BiNa2SbO6 [R3] | MACE-MPA-0+D3(BJ) (machine-learned potential) | volume 13.6 Å³ per atom
GeSiN2O [Cc] | PBEsol | volume 12.9 Å³ per atom